Simulation summary

Compound; Space group; System; Functional; Remark; Result; expt.
diopside (CaMgSi2O6); C2/c; electrons; HSE06 with spin–orbit coupling; -; "900 K Seebeck coefficient when doped to 1e+18 carriers per cubic centimeter -532 uV/K; 900 K Seebeck coefficient when doped to 1e+19 carriers per cubic centimeter -336 uV/K; 900 K Seebeck coefficient when doped to 1e+20 carriers per cubic centimeter -154 uV/K"; -
trigonal Sr3Ga3Ge2TaO14; P321, trigonal; mobile holes (h⁺); HSE06 with spin–orbit coupling; -; "900 K Seebeck coefficient when doped to 1e+18 carriers per cubic centimeter 822 uV/K; 900 K Seebeck coefficient when doped to 1e+19 carriers per cubic centimeter 624 uV/K; 900 K Seebeck coefficient when doped to 1e+20 carriers per cubic centimeter 425 uV/K; 900 K Seebeck coefficient when doped to 1e+21 carriers per cubic centimeter 225 uV/K"; -
orthorhombic BaLaCuSe2S; Cmcm, orthorhombic; -; r²SCAN with spin–orbit coupling; -; σ/τ (undoped, 900 K) 0.0014 ×10¹⁸ per Ω m s; -
tetragonal AgCd2AlTe4; I-42m, tetragonal; -; r²SCAN; -; "no 2.749; refractive index for light polarized along the c axis 2.735"; -
tetragonal SrLaMo2O8; I-4, tetragonal; -; r²SCAN+U and HSE06; -; "11 component of the elastic stiffness tensor in Voigt notation 162 GPa; 12 component of the elastic stiffness tensor in Voigt notation 96.6 GPa; 13 component of the elastic stiffness tensor in Voigt notation 56.4 GPa; 33 component of the elastic stiffness tensor in Voigt notation 125 GPa; 44 component of the elastic stiffness tensor in Voigt notation 35.2 GPa; 66 component of the elastic stiffness tensor in Voigt notation 50.4 GPa"; -
cubic Pd3TlH; Pm-3m, cubic; mobile holes (h⁺); r²SCAN with spin–orbit coupling; The undoped crystal's own electrons and holes change the coefficient by 10 μV/K or more up to 10²¹ per cm³ at 300 K, up to 10²¹ at 600 K and up to 10²¹ at 900 K, and the second set's often at heavier doping and lower temperature too. Those values hang on the overlap, and on giving electrons and holes the same relaxation time. r2SCAN can close a real gap. HSE06 gives these bands no gap; "900 K Seebeck coefficient when doped to 1e+18 carriers per cubic centimeter 23 uV/K; 900 K Seebeck coefficient when doped to 1e+19 carriers per cubic centimeter 23 uV/K; 900 K Seebeck coefficient when doped to 1e+20 carriers per cubic centimeter 23 uV/K; 900 K Seebeck coefficient when doped to 1e+21 carriers per cubic centimeter 23 uV/K"; -
Cu2BeSnTe4; I-4; electrons; r²SCAN with spin–orbit coupling; The undoped crystal's own electrons and holes change the coefficient by 10 μV/K or more up to 10¹⁸ per cm³ at 300 K, up to 10¹⁹ at 600 K and up to 10²⁰ at 900 K, and the second set's often at heavier doping and lower temperature too. Those values hang on the gap, and on giving electrons and holes the same relaxation time. r2SCAN usually makes a gap too narrow. HSE06 gives these bands a gap of 0.57 eV; "900 K Seebeck coefficient when doped to 1e+18 carriers per cubic centimeter -32 uV/K; 900 K Seebeck coefficient when doped to 1e+19 carriers per cubic centimeter -63 uV/K; 900 K Seebeck coefficient when doped to 1e+20 carriers per cubic centimeter -169 uV/K; 900 K Seebeck coefficient when doped to 1e+21 carriers per cubic centimeter -84 uV/K"; -
chondrodite Mg5Si2O8F2; -; absolute temperature 300 K; r²SCAN; -; "single-grain lattice thermal conductivity κl (a axis, 100 nm grain) 5.7 W/m·K; intragranular κ_lat along the b axis (grain size 100 nm) 7.5 W/m·K; lattice thermal conductivity along the c axis within a single 100 nm grain 5.5 W/m·K"; -
La3TiP5; P63/mcm; holes; r²SCAN with spin–orbit coupling; The undoped crystal's own electrons and holes change the coefficient by 10 μV/K or more up to 10²¹ per cm³ at 300 K, up to 10²¹ at 600 K and up to 10²¹ at 900 K, and the second set's often at heavier doping and lower temperature too. Those values hang on the overlap, and on giving electrons and holes the same relaxation time. r2SCAN can close a real gap. HSE06 gives these bands no gap; "900 K Seebeck coefficient when doped to 1e+18 carriers per cubic centimeter 25 uV/K; 900 K Seebeck coefficient when doped to 1e+19 carriers per cubic centimeter 25 uV/K; 900 K Seebeck coefficient when doped to 1e+20 carriers per cubic centimeter 24 uV/K; 900 K Seebeck coefficient when doped to 1e+21 carriers per cubic centimeter 18 uV/K"; -
AgNO3; R3m; -; r²SCAN; -; formation energy from the elements -0.3 eV/atom; AgNO3 (Pbca): formation enthalpy -123.1 kJ/mol (298 K)
monoclinic ScV3O9; C2/c, monoclinic; -; r²SCAN; -; "average vibrational frequency of the scandium atoms 254 1/cm; average vibrational frequency of the vanadium atoms 416 1/cm; average vibrational frequency of the oxygen atoms 418 1/cm"; -
AuIrF6; P-1; -; r²SCAN+rVV10; without LO-TO splitting; maximum zone-center phonon frequency (no LO-TO splitting) 609 1/cm; -
CaMg2CrN4; Pmn21; -; r²SCAN; signs depend on the cell's orientation; "NLO coefficient d33 -12.5 pm/V; NLO coefficient d31 8.46 pm/V; NLO coefficient d32 2.32 pm/V"; -
MgPdPt2O6; Cmmm; -; r²SCAN; -; "distance between the nearest palladium and oxygen atoms 1.97 angstrom; distance between the nearest platinum and oxygen atoms 2.01 angstrom; distance between the nearest magnesium and oxygen atoms 2.16 angstrom"; -
cubic AuIn5S8; F-43m, cubic; -; r²SCAN; -; "per-axis rms displacement of Au atoms from equilibrium at 0 K 0.053 angstrom; per-axis rms displacement of In atoms from equilibrium at 0 K 0.042 angstrom; per-axis rms displacement of S atoms from equilibrium at 0 K 0.052 angstrom"; -
tetragonal Sr3Ti2O5F4; I4/mmm, tetragonal; electrons in the conduction band; r²SCAN with spin–orbit coupling; -; "maximum power factor divided by relaxation time at room temperature 22 ×10¹⁰ W/(m K² s); maximum power factor divided by relaxation time at 600 K 50 ×10¹⁰ W/(m K² s); maximum power factor divided by relaxation time at 900 K 72 ×10¹⁰ W/(m K² s)"; -